DFT results

compound, symmetry, functional, magnetic moment [μB/atom]
RbPbCu₂F₈, I4̄, r²SCAN, 0.1
CoNi₄Pt₃, P4/mmm, r²SCAN, 0.8
V₆CrGe, Pm3̄, r²SCAN, 0.0
Ti₂MnCo, P4/mmm, r²SCAN, 0.0
turquoise (CuAl₆(PO₄)₄(OH)₈·4H₂O), -, r²SCAN, 0.0
Cs₂Cu₃MnF₁₂, R3̄m, r2SCAN+U, 0.0
K₃Y₃PuS₈, R3̄m, r2SCAN+rVV10, 0.3
C4H8MnN2O6, C2/c, r2SCAN+U+rVV10, 0.0
Co₂RuGa₄, I4/mmm, r²SCAN, 0.1
C₈H₁₄Cu₂N₆O₅, C2/c, r2SCAN+rVV10, 0.0
Al₂TiBr₈, Pnnm, r2SCAN+U+rVV10, 0.0
CuMnBr₄, P2, r2SCAN+U+rVV10, 0.7
YUSi₂O₈, I4̄m2, r2SCAN+U, 0.0
Sc5Al, Cmmm, r²SCAN, 0.0
AcNiF₆, C2/m, r2SCAN+U, 0.1
TlNi₃O₆, C2/m, r2SCAN+U, 0.3